DFT results

A neutral Ta-on-Pt antisite (site 4 of 5) in TaNbPt14 [P4/mmm] (32-atom cell, from the pure elements) was studied in OFR2 (remark: doubtful: it includes the strain energy of another functional's geometry), where its E_f equals -0.49 eV.

Within r2SCAN+D3(BJ), a neutral Mo monovacancy in MoPd4 [I4/m, no. 87] (supercell of 30 atoms) is found to have an average DOS within approximately ±0.4 eV of the Fermi level of 0.848 states/eV per atom.

the ErMn2Ge2(100) surface [I4/mmm, no. 139] (thickness t = 5.8 Å) was studied in DFT-PBEsol, where its surface energy γ equals 1.86 J m⁻².

Within DFT-r2SCAN, the TiMo3(010) surface [Immm, no. 71] (thickness t = 4.4 Å) is found to have a vacuum work function of 4.44 eV.

Within MS1, a free-standing 2D crystal of InSiS3 [P-31m, no. 162] (thickness 1 layer) is found to have an ionization potential (IP) of 6.56 eV.

Within MACE-MPA-0 (machine-learned potential), Ni5Co5Cu [Cm, no. 8] is found to have a B0 of 207 GPa.

Within BEEF-vdW, the HgInPSe(11-20) surface [R3m, no. 160] (thickness t = 8.4 Å) is found to have an ionization potential (IP) of 5.64 eV.

Within MN12-SX, Rh2Ni2AsP [P4mm, no. 99] is found to have an average DOS within approximately ±0.4 eV of the Fermi level of 0.103 states/eV per atom.